Computed values

strontium selenogallate (SrGa2Se4) (space group I-4) by rev-vdW-DF2 → volume 27 Å³ per atom